DFT results

According to HSE06, LiCrVO<sub>4</sub> [Imma] has a mean atomic volume of 10.0 Å³/atom.
At the r2SCAN level, Li<sub>8</sub>TaNb<sub>7</sub>O<sub>24</sub> [R3] shows a mean atomic volume of 10.6 Å³/atom.